* VHf4C5, (001)-oriented slab, t_film ≈ 11 Å, surface ∥ parent {100}_cubic, outermost C → B: PBEsol+DMFT long-time d-shell moment in the paramagnet (maximum over sites) 0.101 μ_B, largest instantaneous d-shell magnetic moment 1.744 μ_B, quasiparticle mass renormalisation 1.036
* PtCaGe (P21/c, #14): r2SCAN+SOC theoretical band-gap energy 0.00 eV
* GaTiHfC (P-3m1, #164): DFT-PBEsol density of electronic states g(E) within roughly 0.4 eV on either side of the Fermi level 0.368 states/eV per atom
* RuMnCrAs (F-43m, #216): DFT-HSE06 (remark: doubtful) theoretical band-gap energy 0.00 eV
* chromium sulfide chloride (P3m1, #156), atomically thin sheet, 1L: HLE17 net spin moment 1.00 Bohr magnetons per atom
* Ti4BaS8 (R-3m, #166), neutral Ti monovacancy (site 1 of 2), vs. pure elements, 26 atoms/cell: DFT-r2SCAN formation energy E_f 5.82 eV
* PdRh2Ru (R-3m, #166), (11-20) surface, d_slab = 6.7 Å: r2SCAN+SOC surface energy per unit area 2.50 J m⁻²
* Ga2Co5Fe (I4/mmm, #139), neutral Fe monovacancy, supercell size: 32 atoms: DFT-r2SCAN density of electronic states g(E) within roughly 0.4 eV on either side of the Fermi level 0.624 states/eV per atom, spin polarisation of the electronic states near the Fermi level -46.87 %, total spin magnetic moment of the cell 38.11 μ_B, maximum local spin moment 3.046 μ_B
* NiNb2Ge2 (C2/m, #12), (100) surface, d_slab = 17.1 Å: DFT-PBEsol electron work function 4.26 eV
* InLaMgSiO6 (I-4, #82): WC volume per atom 10.6 Å³ per atom
* BiSrLi (Pnma, #62): HSEsol theoretical band-gap energy 1.06 eV
* In4AuPdLa12 (P-62m, #189): DFT-PBEsol elastic constant C33 49.38 GPa, elastic constant C44 23.23 GPa, maximum zone-centre phonon frequency ω_max of the modelled cell 128.5 1/cm, polycrystalline Poisson's ratio ν (Hill average) 0.322, aggregate compressional wave velocity V_P 2.992 km s⁻¹, transverse wave speed c_T in a polycrystalline solid 1.534 km s⁻¹
* MnSc2MgO6 (R-3, #148), Cu replacing Mg, 1-in-4 replacement: DFT-HSE06 (remark: doubtful) theoretical widest gap in the density of states around E_F 2.607 eV
* ordered Zr0.5Ti0.5TaSi4 (Amm2, #38), neutral Zr-on-Ta antisite, vs. pure elements, 36 atoms/cell: DFT-PBEsol (remark: doubtful: it relaxed to a cell whose proportions differ from the given one's by over 8%) formation energy E_f -1.15 eV
* BeHgS2 (Pna21), (100) surface, 6.4 Å film: DFT-r2SCAN ionisation energy 6.41 eV
* delafossite CuYO2 (R-3m, #166), Mo replacing Cu, 1-in-13 replacement: r2SCAN+rVV10 theoretical widest gap in the density of states around E_F 1.091 eV, theoretical HOMO-LUMO gap 1.091 eV [experiment: undoped CuYO2 (phase not stated): optical gap 3.5 eV]